| Crystal | Symmetry | Case | Method | Remark | Result |
|---|---|---|---|---|---|
| SiO2(101) surface (α-cristobalite) bearing 4.9 OH/nm² as single silanols | - | reaction O-H* + Ru(EtCp)(dmpd) → O-Ru(EtCp)* + Hdmpd (first ligand exchange; dmpd = 2,4-dimethylpentadienyl), 1.63 nm² surface cell | transition-state theory on ωB97M-V//r2SCAN+rVV10 | r2SCAN+rVV10 missed its lab check on barriers; the products lie above the transition state | log10 k (s⁻¹) for barrier crossing from the adsorbed state, 100 °C -2.1; log10 k (s⁻¹) for barrier crossing from the adsorbed state, 200 °C 1.1; log10 k (s⁻¹) for barrier crossing from the adsorbed state, 300 °C 3.3; log10 k (s⁻¹) for barrier crossing from the adsorbed state, 400 °C 4.7 |
| clean (001)-oriented monoclinic HfO2 surface | - | C atom (bonded to 2 O and C, and to O of the surface) of intact adsorbed acetic acid, 0.95 nm⁻² coverage | r2SCAN ΔSCF on r2SCAN+rVV10 geometries | not checked against measurements; the surface is metastable, as it has a lower form; at best metastable, as a reacted form is lower; a bond of the surface opens | ΔBE(C 1s) vs. C bonded to 2 O and C in AcOH(g) -0.09 eV; ΔBE_initial-state(C 1s) vs. C bonded to 2 O and C in AcOH(g) 1.96 eV; relaxation contribution to the C 1s chemical shift, referenced to carbon bonded to 2 O and one C in the free AcOH molecule -2.05 eV |
| low-density amorphous InGaZnO4 (5.24 g/cm³) | - | O atom (bonded to 2 In and 2 Zn; 3.39 Å from the defect) at an O vacancy (charge 0; the missing O was bonded to 1 In, 1 Ga and 1 Zn; nearest metals Ga at 1.4 Å, Zn at 1.8 Å, In at 2.2 Å, Zn at 3.0 Å and In at 3.5 Å) | r²SCAN | such values missed their lab check; a learned potential made the glass; the sign means little, as η is near 1 | C_Q (e²qQ/h) of ¹⁷O -3.24 MHz; quadrupolar asymmetry parameter ηQ 0.97 |
| amorphous Ga2O3 (a-Ga2O3) | - | O atom (bonded to 3 Ga; 2.88 Å from the defect) at interstitial H (charge -1; as a hydroxyl; nearest metals Ga at 2.4 Å, Ga at 2.4 Å, Ga at 2.5 Å, Ga at 2.8 Å and Ga at 3.2 Å) | LAK on r2SCAN geometries | such values missed their lab check; a learned potential made the glass; metals trap two of the electrons, and in HSE06 such forms are almost never as stable as charge +1; includes a lasting rearrangement of the glass | C_Q (e²qQ/h) of ¹⁷O 6.21 MHz |
| Ru(CO)5* dissociation into Ru(CO)4* and CO* on Ru(0001) | - | - | RPBE//rev-vdW-DF2 | it probably has a faster way to split; a reactant or product has no intact minimum | transition-state energy relative to the gas-phase reactant -2.24 eV |
| the reaction Si2H6* → SiH3SiH2* + H* on Mo(110) precovered with 3.6 Br per nm² | - | 1.12 nm² cell | r2SCAN+rVV10//rev-vdW-DF2 | the same calculation in rev-vdW-DF2 missed its lab check on clean surfaces' barriers; a reactant or product has no intact minimum; further bonds break past the saddle | transition-state energy relative to the gas-phase reactant -4.30 eV |
| diamond cubic Si | Fd-3m | Se on Si's site, charge +2, no free-carrier scattering, 1e20 defects/cm³ | PBEsol (partly with r2SCAN force constants) + T-matrix and Boltzmann transport | the same calculation in r2SCAN missed its lab check on dopants that give free carriers; from a small supercell, whose images affect the defect strongly | average inverse phonon lifetime due to defects at 1 THz 0.15 ns⁻¹; average inverse phonon lifetime due to defects at 1.5 THz 0.98 ns⁻¹; average inverse phonon lifetime due to defects at 2 THz 4.8 ns⁻¹; average inverse phonon lifetime due to defects at 3 THz 120 ns⁻¹; average inverse phonon lifetime due to defects at 4 THz 82 ns⁻¹; average inverse phonon lifetime due to defects at 6 THz 60 ns⁻¹ |